{"formula": "Au₂LaZn₂", "sg": "I4/mmm", "case": "neutral La vacancy, 25-atom cell", "xc": "r²SCAN-L", "average DOS within approximately ±0.4 eV of the Fermi level [states/eV per atom]": 0.547}
{"formula": "Au₆BiSn₃", "sg": "Cmc2₁", "xc": "PBEsol", "E_form [eV/atom]": -0.06}
{"formula": "IrNiSi", "sg": "F-43m", "case": "(110) face, 3.8 Å film", "xc": "r²SCAN+rVV10", "average DOS within approximately ±0.2 eV of the Fermi level [states/eV per atom]": 1.152}
{"formula": "Zr3SiN", "sg": "Cmcm", "xc": "PBEsol", "Debye temperature from elastic wave velocities [K]": 517.3}
{"formula": "HfMn₂Ta", "sg": "P4/mmm", "case": "(110) face, 4.3 Å film", "xc": "PBEsol+DMFT", "largest screened d-shell local moment in the paramagnetic phase [Bohr magnetons]": 1.184, "largest unscreened (instantaneous) d-shell local moment [Bohr magnetons]": 2.267, "quasiparticle mass renormalisation": 2.071}
{"formula": "Tl2ZnSiTe4", "sg": "I-42m", "case": "(100) surface, 8.3 Å film", "xc": "r²SCAN", "electron affinity [eV]": 4.57}
{"formula": "Al₂SSe₂", "sg": "P1", "xc": "PBEsol", "remark": "doubtful: it relaxed to a cell whose proportions differ from the given one's by over 8%", "E_form [eV/atom]": -0.88}
{"formula": "diindium selenide", "sg": "P6₃/mmc", "case": "substitutional Cd impurity at the In site, 1 in 16", "xc": "r²SCAN+SOC", "energy of substitution [eV]": -0.13}
{"formula": "C₂Ge₃", "sg": "Imm2", "xc": "HSE06", "remark": "doubtful: it includes the strain energy of another functional's geometry", "E_form [eV/atom]": 0.50}
{"formula": "MnFe4Ni5", "sg": "P4/m", "case": "(110) surface, 15.6 Å film", "xc": "r²SCAN", "surface energy per unit area [J/m²]": 2.62}
{"formula": "As₂MgSn₂", "sg": "R-3m", "case": "(11-20) face, 6.1 Å film", "xc": "PBEsol", "valence band maximum below the vacuum level [eV]": 4.22}
{"formula": "ordered Ge₀.₅Si₀.₅O₂", "sg": "Cmmm", "case": "substitutional H impurity at the O site (next to 1 Ge and 2 Si), 1 in 16", "xc": "r²SCAN", "energy of substitution [eV]": 6.73}